Simulation summary

AM05 gives Fe5Co (space group P-3m1) (under -0.8% of biaxial strain in the (0001) plane ({111} on the underlying cubic axes)) (remark: doubtful) a density of states within about 0.4 eV of the Fermi level of 1.498 states/eV per atom, a spin polarisation near the Fermi level of -8.76 % and a largest spin moment on one atom of 2.181 μB.
DFT (PBEsol) predicts that Hf5TiN6 (space group P4/mmm) has an elastic constant C33 of 618.2 GPa, an elastic constant C44 of 129.1 GPa and a Poisson's ratio (Hill average) of 0.249.
DFT (PBEsol) predicts that InBNSb(11-20) (space group R3m) (9.0 Å film) has a work function of 4.44 eV.
DFT (PBE) gives a neutral Al vacancy in Nb2AlC MAX phase (space group P63/mmc) (32-atom cell) a density of states within about 0.4 eV of the Fermi level of 0.471 states/eV per atom.
DFT (PBEsol) predicts that Ca2TiMn2O8 (space group C2/m) has a longitudinal speed of sound in a polycrystal of 7.479 km/s, a transverse speed of sound in a polycrystal of 3.906 km/s and an elastic Debye temperature of 574.7 K.
DFT-LDA predicts that tin substituting for aluminum (Sn_Al) in AlCu (space group R-3m) (1 in 16) has a density of states within about 0.4 eV of the Fermi level of 0.325 states/eV per atom.
PBE0@PBE predicts that β-GaN(110) (6.4 Å film) has a calculated band gap of 3.32 eV. As measured, bulk GaN (zincblende, F-43m) has a band gap of 3.3 eV (0 K).
SevenNet-l3i5 (machine-learned potential) gives Te2GeO6(010) (space group P21/c) (6.9 Å film) a surface energy of 0.43 J/m².
DFT (PBE) predicts that silicon substituting for nitrogen (Si_N) (site 1 of 3) in Al2NP (space group P3m1) (1 in 9) (remark: doubtful) has a net spin moment of the cell of 0.013 μB and a largest spin moment on one atom of 0.002 μB.
PBEsol+D3 gives HgMg2SeTe2(100) (space group Imm2) (6.7 Å film) an ionization energy of 5.38 eV.
DFT-LDA gives a neutral vacant hafnium site (Vac_Hf) in ordered Hf0.5Zr0.5O2 (space group P-4m2) (24-atom cell, from the pure elements) (remark: doubtful: it includes the strain energy of another functional's geometry) a formation energy of 17.76 eV.
DFT (PBEsol) gives AlN(110) (space group F-43m) (9.3 Å film) an ionization energy of 5.73 eV. As measured, AlN (P63mc) has an ionisation energy of 9.5 eV (air-exposed epitaxial film, unchanged after sputter and anneal, synchrotron ARUPS).